compound; case; method; remark; ΔVL on adsorption with respect to the adsorbate-free substrate [eV]
amorphous HfO2 with a surface OH density of 6.7 nm⁻²; adsorbed product of the step O-H* + AlEt3 → O-AlEt2* + C2H6, coverage = 0.84/nm2; r²SCAN on r²SCAN+rVV10 geometries; "one small patch, and a learned potential made the glass; the product may have lower forms"; 0.61
amorphous Al2O3 with a surface OH density of 7.2 nm⁻²; intact adsorbed HNEt2, coverage = 0.90/nm2; r²SCAN on r²SCAN+rVV10 geometries; "one small patch, and a learned potential made the glass; the surface is metastable, as it has a lower form"; -0.74
OH-terminated α-cristobalite SiO2(101) bearing 4.9 single Si–OH groups per square nanometer; intact adsorbed SnCl4, coverage = 0.61/nm2; r²SCAN on r²SCAN+rVV10 geometries; -; 0.44
clean (100) surface of silicon with p(2×2) ordering of buckled dimers; intact adsorbed AsH3, coverage = 0.85/nm2; r²SCAN on r²SCAN+rVV10 geometries; at best metastable, as a reacted form is lower; -0.76